First-principles data

AuIn₂Ga (R3m) was studied in HSE06, where its calculated E_gap equals 0.00 eV.
InSiCN (P3m1) was studied in SCAN, where its calculated E_gap equals 1.90 eV.
BaLuPd₂P₂ (P-3m1) (constrained to the BaLaPd₂P₂ lattice) was studied in r2SCAN, where its calculated E_gap equals 0.00 eV.
Within rSCAN, Y₃ZrO (Pm-3m) is found to have a calculated E_gap of 0.00 eV.
Within HSEsol, ZrPdNiGa (F-43m) (constrained to the ZrPdNiSn lattice) is found to have a calculated E_gap of 0.00 eV.
Within PBEsol+DMFT, CrMo₃Ru₂ (R-3m) ((11-20) in-plane biaxial strain of -2.4%) is found to have a calculated E_gap of 0.00 eV.
Within HSE06, BaPt₃ (R-3m) (-1.5% strain applied along the [11-20] axis) is found to have a calculated E_gap of 0.00 eV.
Sr2Ca2Bi2S (I4/mmm) (-3% uniaxial strain along [001]) was studied in GW (G0W0@HSE06), where its calculated E_gap equals 1.25 eV.